First-principles data

## Mg₂Ni₃B (space group R3̄m, no. 166), neutral Ni monovacancy, 24-atom host supercell
HSE06 results
density of states within about 0.4 eV of the Fermi level: 0.348 states/eV per atom

## V₂Pd₉Ni (space group P4/mmm, no. 123), Pt dopant on a Pd site (site 2 of 4), 1 in every 36 substituted
PBEsol results
density of states within about 0.4 eV of the Fermi level: 1.245 states/eV per atom
spin polarisation near the Fermi level: 12.12 %
net spin moment of the cell: 0.285 μB
largest spin moment on one atom: 0.203 μB